Crystal  System  Method  Remark  Result
Ge (Fd-3m) with Pb on 3.12% of the Ge sites (1.4×10²¹ cm⁻³)  periodic array of neutral dopants, at the undoped r2SCAN lattice, no spin-orbit coupling, conduction band edge taken at L  TASK on r2SCAN geometries  not checked against measurements  impurity scattering potential for electrons (rms matrix element times cell volume) at q = 1.11 Å⁻¹ and 0.03 eV from the conduction band edge 4 eV Å³
amorphous InGaZnO4 generated with a cooling rate of 270 K/ps  O atom (bonded to 2 In and 1 Zn; 3.01 Å from the defect) at interstitial H (charge -1; as a hydroxyl; nearest metals Ga at 2.5 Å, Zn at 2.6 Å, Ga at 2.6 Å, In at 2.8 Å and Ga at 3.0 Å)  r2SCAN  such values missed their lab check; a learned potential made the glass; metals trap two of the electrons, and in HSE06 such forms are almost never as stable as charge +1; includes a lasting rearrangement of the glass  ¹⁷O QCC (C_Q) 3.72 MHz; electric-field-gradient (EFG) asymmetry η 0.54
amorphous form of AlOF  reaction Al(OCH3)* + F* + Si(CH3)3(OCH3)(g) → Al(OCH3)2* + SiF(CH3)3(g) at a top Al atom (originally bonded to 4 F and 2 O), in a rebuilt form of the surface, 1.39 nm² cell  rev-vdW-DF2//r2SCAN+rVV10  not checked against measurements; one site of one small amorphous model  reaction energy of ligand uptake -0.54 eV
amorphous HfO2 and amorphous SiO2 between TiN(001) electrodes with 1.7 more O per nm²  model's 7 O atoms bonded to two Hf and one Si in the amorphous HfO2 in a stack  PBEsol on r2SCAN geometries  atoms' shifts narrowly missed their lab check; one small model of the interface; the shift's zero is unsure by a few tenths of an eV  average initial-state O 1s core-level shift relative to the mean line in amorphous HfO2 3 to 5.5 Å from the metal 0.89 eV; minimum initial-state ΔEB(O 1s) relative to the mean EB at 3–5.5 Å from the metal in amorphous HfO2 0.66 eV; maximum initial-state O 1s core-level shift relative to the mean line in amorphous HfO2 3 to 5.5 Å from the metal 1.18 eV